[M06-SX] GeSi₅ [Amm2], Sn_Ge defect, 1 in 12: calculated widest gap near the Fermi level = 0.801 eV, calculated gap between filled and empty levels = 0.801 eV
[HSE] K2NiF4-type calcium orthosilicate [I4/mmm], Sb_Si defect, 1 in 5: calculated widest gap near the Fermi level = 3.410 eV, calculated gap between filled and empty levels = 1.097 eV, net spin moment of the cell = 1 μB, largest spin moment on one atom = 0.398 μB
[GGA-PBEsol] GeO₈SiSnZr [I-4m2]: hole mass (harmonic mean over directions) = 2.428 m_e, shear modulus (Hill average) = 86.50 GPa, Young's modulus (Hill average) = 226.3 GPa, elastic constant C11 = 342.7 GPa, elastic constant C12 = 61.56 GPa, elastic constant C13 = 139.4 GPa
[GGA-PBEsol] chalcopyrite cadmium germanium diarsenide, In_Ge defect, 1 in 8: substitution energy = 0.3 eV
[HSE] CdGeO₆Te [P312], (11-20) surface plane, 7.6 Å film: calculated smallest direct gap = 2.599 eV
[r2SCAN+rVV10] Mo3SnS5Se3 [P3m1], neutral Sn-on-S antisite (site 1 of 5), 36-atom cell (remark: doubtful: the moment doesn't fit the electron count, so bands are partly filled on this k-mesh): net spin moment of the cell = 1.241 μB, largest spin moment on one atom = 0.173 μB
[SevenNet-0 (machine-learned potential)] GaLa₂Zn₇ [P-4m2], neutral V_Zn defect (site 3 of 5), 30-atom cell, from the pure elements: defect formation energy = 0.6 eV
[HSE12+SOC] lead monoselenide [P6₃/mmc], (10-10) surface plane, 7.3 Å film: ionization energy = 5.3 eV
[MS0] Au₄Si [I-42m], (110) surface plane, 15.9 Å film: density of states within about 0.2 eV of the Fermi level = 0.164 states/eV per atom
[PET-OMat-S (machine-learned potential)] SeTeV₃ [Cmcm] (remark: doubtful: it includes the strain energy of another functional's geometry): energy of mixing from V3Te2 and V3Se2 in the I4/mmm structure = -7.825 meV/atom
[r²SCAN] Al₃As₂InSb₂ [P-4m2], Te_Sb defect, 1 in 8: calculated widest gap near the Fermi level = 1.267 eV, calculated gap between filled and empty levels = 0.000 eV
[r²SCAN] C₇Mo₅W₂ [P-6m2], Si_C defect (site 2 of 4), 4.76% Si: density of states within about 0.4 eV of the Fermi level = 0.218 states/eV per atom